DFT results

formula; space group; functional; G-modulus [GPa]; elastic modulus (E) [GPa]
DyNiSi2; Cmcm; r2SCAN; 74; 187
Sc2NbAlB8; P6/mmm; r2SCAN; 161; 388
Sc3Te4; I4/mmm; r2SCAN; 37; 90
CaY3; P-6m2; r²SCAN+rVV10; 21; 52